Computed values

| Formula | Space group | System | Method | Remark | Result |
|---|---|---|---|---|---|
| InCoRhHf | I4̄m2, #119 | Fe_Rh defect, sublattice concentration 1/8 | r²SCAN | doubtful: the cells may be in different spin or electronic states, so their differences needn't come from the stated change | substitution energy 2.10 eV |
| C₂NH₈Br | P2₁/m, #11 | Te_Br defect, sublattice concentration 1/4 | DD-RSH-CAM | - | calculated gap between filled and empty levels 3.267 eV; net spin moment of the cell 1 μB; largest spin moment on one atom 0.604 μB |
| AlCoFe₂ | Pmmm, #47 | Zn_Al defect, sublattice concentration 1/8 | GGA-PBEsol | - | density of states within about 0.4 eV of the Fermi level 0.848 states/eV per atom; spin polarisation near the Fermi level -14.39 %; net spin moment of the cell 37.5 μB; largest spin moment on one atom 2.483 μB |
| Ni₅PtFe₆ | Cmmm, #65 | neutral V_Fe defect (next to 4 Fe, 7 Ni and 1 Pt), 36-atom supercell | r2SCAN+rVV10 | - | density of states within about 0.4 eV of the Fermi level 0.629 states/eV per atom; spin polarisation near the Fermi level -56.00 %; net spin moment of the cell 61.15 μB; largest spin moment on one atom 3.168 μB |
| CuCaBaO₃(100) surface | C2/m, #12 | film 6.2 angstroms in thickness | r²SCAN | - | mean distance to the nearest neighbour 2.142 Å; distance between the film's outermost nuclei 3.931 Å; shortest distance between two atoms 1.918 Å |
| SnLiRbF₆ | P312, #149 | neutral V_F defect, 27-atom supercell | GGA-PBEsol | - | net spin moment of the cell 1 μB |
| SnIn₂Rh₂ | - | (101̄0)-cut slab, thickness: approx. 8 Å, indexing: ordered cell, substitution: Pb for outermost In | optB88-vdW | - | work function 4.24 eV |
| Bi₃AsSe₃ | P2₁/m, #11 | - | DFT-LDA | - | mean electron mass 0.21 m_e |
| Ag2TlAlS4 | I-4 | Zn substituting for Ag (site 1 of 2), 1 in 8 | GGA-PBEsol | - | substitution energy -0.69 eV |
| W₃TaS₃Se₅ | P3m1, #156 | neutral V_W defect (next to 3 S and 3 Se), 36-atom cell, μi = μi(pure element) | MACE-MPA-0 (machine-learned potential) | doubtful: it includes the strain energy of another functional's geometry | defect formation energy 3.59 eV |
| Sn₃TaSSe₇ | Pm, #6 | - | r2SCAN+D3(BJ) | - | density of states within about 0.4 eV of the Fermi level 0.185 states/eV per atom |
| Sn₂CaSrTe₄ | P2/m, #10 | Bi_Sn defect (site 1 of 2), sublattice concentration 1/8 | MVS | - | calculated widest gap near the Fermi level 1.379 eV; calculated gap between filled and empty levels 0.000 eV |
| AlIrLu(101̄0) surface | P6̄2m, #189 | film 6.0 angstroms in thickness | TASK | doubtful | density of states within about 0.2 eV of the Fermi level 0.456 states/eV per atom |
| Rh₂AsSb | P2₁/c, #14 | - | GGA-PBEsol | - | energy of formation -0.49 eV/atom |
| Pb₃BaO₄ | Pm, #6 | - | DSH | - | calculated band gap 3.41 eV |
| ThCr2Si2-type Co₂RbSe₂(100) surface | I4/mmm, #139 | film 7.6 angstroms in thickness | PBEsol+DMFT | - | largest lasting moment of a d shell in the paramagnet 1.747 μB; largest instantaneous moment of a d shell 1.956 μB |
| Sb₂Te₂Se | Cm, #8 | - | r2SCAN+D3(BJ) | - | shear modulus (Hill average) 19.15 GPa; Young's modulus (Hill average) 47.42 GPa; energy of mixing from Sb2Te3 and Sb2Se3 in the R-3m structure 9.657 meV/atom; Poisson's ratio (Hill average) 0.238 |
| Ag₃Cu₃O₂ | P1, #1 | - | BEEF-vdW | - | energy of formation -0.14 eV/atom |
| GaZr₂N | R3̄m, #166 | - | r²SCAN | - | volume 16.1 Å³/atom |
| Hf2S | P63/mmc | Y substituting for Hf, 1 in 16 | r²SCAN | - | substitution energy -0.07 eV |
| Pt₅PdGe₃ | Amm2, #38 | - | PET-OMat-S (machine-learned potential) | - | energy of formation -0.40 eV/atom |
| Cu₆ScO₈ | Fm3̄m, #225 | neutral Cuᵢ defect, 60-atom cell, μi = μi(pure element) | GGA-PBEsol | - | defect formation energy 1.91 eV |
| Cu₂IrMg₄(0001) surface | R3̄m, #166 | film 14.1 angstroms in thickness | HSE | doubtful: it includes the strain energy of another functional's geometry | surface energy 0.86 J/m2 |
| ZnSr₄ | I4/mmm, #139 | neutral V_Sr defect (13-fold site), 25-atom supercell | HSE12s | - | density of states within about 0.4 eV of the Fermi level 1.034 states/eV per atom |
| Ni₁₂Co₅FeMn₂ | Pm, #6 | - | PET-OMat-S (machine-learned potential) | - | transverse speed of sound in a polycrystal 3.142 km/s; elastic Debye temperature 468.2 K |
| Sc₈As₄S₃ | C2/m, #12 | Ti_Sc defect (next to 2 As and 3 S), sublattice concentration 1/16 | vdW-DF2 | doubtful: it includes the strain energy of another functional's geometry | substitution energy 1.47 eV |
| Al₃Fe₂Si | Fd3̄m, #227 | Au_Fe defect, sublattice concentration 1/8 | optB88-vdW | - | density of states within about 0.4 eV of the Fermi level 0.552 states/eV per atom; spin polarisation near the Fermi level -2.71 %; net spin moment of the cell 0.685 μB; largest spin moment on one atom 0.148 μB |
| Cs₂GeI₄(100) surface | I4/mmm, #139 | film 14.5 angstroms in thickness | DFT-LDA | - | electron affinity 3.81 eV |
| Pt₄ThLaSi₄ | Cmmm, #65 | - | GGA-PBEsol | - | energy of formation -1.07 eV/atom |
| CsCl-type ZnRh(110) surface | - | film 10.5 angstroms in thickness | r²SCAN | - | mean distance to the nearest neighbour 2.564 Å; distance between the film's outermost nuclei 8.527 Å; shortest distance between two atoms 2.536 Å |
| B20 CoSi | P2₁3, #198 | Ni_Si defect, sublattice concentration 1/16 | r2SCAN+rVV10 | doubtful: the moment doesn't fit the electron count, so bands are partly filled on this k-mesh | net spin moment of the cell 5.556 μB; largest spin moment on one atom 0.736 μB |
| GaZn₂Ag | P4/mmm, #123 | Co_Zn defect, sublattice concentration 1/16 | r²SCAN | doubtful: the k-mesh, or the interpolation on it, may be too coarse | density of states within about 0.4 eV of the Fermi level 0.256 states/eV per atom |